Computed values

| Compound | Symmetry | System | Method | Energy relative to the unstrained cell [meV/atom] | Mean in-plane stress, positive in tension [GPa] |
|---|---|---|---|---|---|
| rock-salt LiCl | Fm-3m | +4.5% biaxial strain in the (110) plane | MACE-MPA-0 (machine-learned potential) | 15.96 | 2.978 |